DFT results

Formula, Symmetry, Method, Result
orthorhombic InAsS₃, Cmc2₁, r²SCAN+rVV10 and r²SCAN, phonon frequency ω of the mode with the highest Raman intensity 147 1/cm; percentage contribution of the strongest mode to the total integrated Raman intensity 17; absolute Raman scattering efficiency of the strongest line 5200 ×10⁻⁹ per cm per sr; spectrally integrated Raman efficiency (all bands) 30000 ×10⁻⁹ per cm per sr; mean optical dielectric constant 9.15
cubic BiK₃O₃, I4̄3m, r2SCAN, phonon frequency ω of the mode with the highest Raman intensity 586 1/cm; percentage contribution of the strongest mode to the total integrated Raman intensity 32; absolute Raman scattering efficiency of the strongest line 130 ×10⁻⁹ per cm per sr; spectrally integrated Raman efficiency (all bands) 410 ×10⁻⁹ per cm per sr; mean optical dielectric constant 2.99
tetragonal AlGa₂Sb₃, I4̄m2, r²SCAN+rVV10 and r²SCAN, phonon frequency ω of the mode with the highest Raman intensity 218 1/cm; percentage contribution of the strongest mode to the total integrated Raman intensity 40; absolute Raman scattering efficiency of the strongest line 6400 ×10⁻⁹ per cm per sr; spectrally integrated Raman efficiency (all bands) 16000 ×10⁻⁹ per cm per sr; mean optical dielectric constant 13.15
monoclinic NbS₂Br₂, C2/m, r²SCAN+rVV10 and r²SCAN, phonon frequency ω of the mode with the highest Raman intensity 595 1/cm; percentage contribution of the strongest mode to the total integrated Raman intensity 37; absolute Raman scattering efficiency of the strongest line 1000 ×10⁻⁹ per cm per sr; spectrally integrated Raman efficiency (all bands) 2800 ×10⁻⁹ per cm per sr; mean optical dielectric constant 5.45
orthorhombic NH₄LiBeF₄, Pna2₁, r2SCAN, phonon frequency ω of the mode with the highest Raman intensity 3227 1/cm; percentage contribution of the strongest mode to the total integrated Raman intensity 22; absolute Raman scattering efficiency of the strongest line 22 ×10⁻⁹ per cm per sr; spectrally integrated Raman efficiency (all bands) 100 ×10⁻⁹ per cm per sr; mean optical dielectric constant 1.86
monoclinic Ag₂VO₆P, C2/m, r2SCAN, phonon frequency ω of the mode with the highest Raman intensity 791 1/cm; percentage contribution of the strongest mode to the total integrated Raman intensity 29; absolute Raman scattering efficiency of the strongest line 1500 ×10⁻⁹ per cm per sr; spectrally integrated Raman efficiency (all bands) 5200 ×10⁻⁹ per cm per sr; mean optical dielectric constant 4.59
yavapaiite-type BaSnP₂O₈, -, r2SCAN, phonon frequency ω of the mode with the highest Raman intensity 359 1/cm; percentage contribution of the strongest mode to the total integrated Raman intensity 43; absolute Raman scattering efficiency of the strongest line 91 ×10⁻⁹ per cm per sr; spectrally integrated Raman efficiency (all bands) 210 ×10⁻⁹ per cm per sr; mean optical dielectric constant 2.78
Li2SnSe3, Cc, r²SCAN+rVV10 and r²SCAN, phonon frequency ω of the mode with the highest Raman intensity 187 1/cm; percentage contribution of the strongest mode to the total integrated Raman intensity 30; absolute Raman scattering efficiency of the strongest line 1800 ×10⁻⁹ per cm per sr; spectrally integrated Raman efficiency (all bands) 6000 ×10⁻⁹ per cm per sr; mean optical dielectric constant 5.20
Cu2InAlSe3S, P1, r2SCAN, phonon frequency ω of the mode with the highest Raman intensity 195 1/cm; percentage contribution of the strongest mode to the total integrated Raman intensity 34; absolute Raman scattering efficiency of the strongest line 6700 ×10⁻⁹ per cm per sr; spectrally integrated Raman efficiency (all bands) 20000 ×10⁻⁹ per cm per sr; mean optical dielectric constant 8.07
cubic Laves phase Ru₂Th, -, r2SCAN, phonon frequency ω of the mode with the highest Raman intensity 102 1/cm
monoclinic Sr₄LaO₁₀B₃, Cm, r2SCAN, phonon frequency ω of the mode with the highest Raman intensity 307 1/cm; percentage contribution of the strongest mode to the total integrated Raman intensity 17; absolute Raman scattering efficiency of the strongest line 16 ×10⁻⁹ per cm per sr; spectrally integrated Raman efficiency (all bands) 97 ×10⁻⁹ per cm per sr; mean optical dielectric constant 3.00
chalcopyrite In₀.₅Al₀.₅As, -, r²SCAN+rVV10 and r²SCAN, phonon frequency ω of the mode with the highest Raman intensity 190 1/cm; percentage contribution of the strongest mode to the total integrated Raman intensity 25; absolute Raman scattering efficiency of the strongest line 990 ×10⁻⁹ per cm per sr; spectrally integrated Raman efficiency (all bands) 3900 ×10⁻⁹ per cm per sr; mean optical dielectric constant 9.76